Y3PtGa3Si2 (P-62m) was studied in SevenNet-0 (machine-learned potential) (remark: without LO-TO splitting), where its highest zone-center phonon frequency equals 236 cm⁻¹.
rhombohedral Ca3SiO5 (R3m, #160) (-1.2% (10-10) biaxial strain) was studied in DD-RSH-CAM, where its calculated band gap equals 6.71 eV.
InAlSb2 (P-4m2) (at 1 GPa) was studied in TASK, where its calculated smallest direct gap equals 1.585 eV.
Within MACE-MPA-0 (machine-learned potential), tetragonal ZrCo2As2 (I4/mmm, #139) is found to have a formation energy of -0.46 eV per atom.
Within r2SCAN+D3(BJ), monoclinic Ge2STe3 (Cm, #8) is found to have a volume of 33.7 Å³ per atom.
Within HSE, cubic HfNiRhIn (F-43m, #216) is found to have a calculated band gap of 0.00 eV.
Within r²SCAN, tetragonal LaPt2Ge2 (I4/mmm, #139) is found to have a density of states within about 0.2 eV of the Fermi level of 0.566 states/eV per atom.
trigonal Si5C (P3m1, #156) (-1.6% (0001) biaxial strain) was studied in GGA-PBEsol, where its volume equals 16.2 Å³ per atom.
cubic Ba4Po3S (Pm-3m, #221) was studied in PBEsol+SOC, where its calculated band gap equals 0.74 eV.
GeSn2Se2Te (P3m1) was studied in HSE, where its mean electron effective mass equals 0.24 electron masses.
Within DSH+SOC, monoclinic K4SnPbSe2Te2 (Pm, #6) is found to have a calculated band gap of 1.69 eV.
NbTiMn4 (F-43m) was studied in GGA-PBEsol, where its density equals 7.985 g/cm³, its mean distance to the nearest neighbour equals 2.498 Å, its lattice constant a equals 6.694 Å and its mean distance from the Nb site to its 16 nearest neighbours equals 2.806 Å.
Within rVV10, monoclinic Te5Se3O16 (Pm, #6) is found to have a highest zone-centre vibration of the computed cell of 819.3 cm⁻¹.
monoclinic Na2YBiO4 (P2/m, #10) (under an applied pressure of 7.5 GPa) was studied in r²SCAN, where its lowest optical phonon at the zone centre (negative if imaginary) equals 74.58 cm⁻¹, its mean electronic relative permittivity equals 4.241 and its long-wavelength refractive index (mean over directions) equals 2.059.
tetragonal Hf2SnSb3 (P-4m2, #115) was studied in PET-OMat-S (machine-learned potential), where its elastic constant C44 equals 41.49 GPa, its Poisson's ratio (Hill average) equals 0.275, its longitudinal speed of sound in a polycrystal equals 3.855 km/s, its transverse speed of sound in a polycrystal equals 2.147 km/s and its elastic Debye temperature equals 246.0 K.
Within PET-OMAD-S (machine-learned potential), tetragonal Hf4RhIn (P4/mmm, #123) (-1.2% (001) biaxial strain) is found to have an energy relative to the unstrained cell of 0.760 meV/atom and a mean in-plane stress, positive in tension of -0.451 GPa.